Q: What does r2SCAN+rVV10 give for the etch step (*Si)2CF2 + HF(g) → (*Si)CHF2 + *SiF (HF breaking the C-Si back bond; once the site has reacted with 1 F2; C in place of the reacting Si atom) on F/Si(100)-(2×1) with F-Si-Si-F dimers (1.18 nm² cell)?
A: The ZPE correction to the activation energy from the adsorbed state is -0.11 eV, the change in zero-point energy from the separated reactants to the transition state is -0.05 eV, the ZPE correction to the reactant adsorption energy is 0.06 eV and the zero-point energy correction to the reaction energy relative to the separated reactants is 0.15 eV.

Task: estimate the r2SCAN+rVV10 result for the etch step (*O)3Si(NH2) + H2O(g) → (*O)2Si(NH2)(OH) + *OH (H2O breaking the Si-O back bond) on α-cristobalite SiO2 cut along the (101) plane and hydroxylated to 4.9 Q³ Si–OH groups per nm² (1.63 nm² cell).
Answer: ZPE correction to the activation energy from the adsorbed state 0.00 eV, change in zero-point energy from the separated reactants to the transition state 0.10 eV, ZPE correction to the reactant adsorption energy 0.11 eV and zero-point energy correction to the reaction energy relative to the separated reactants 0.13 eV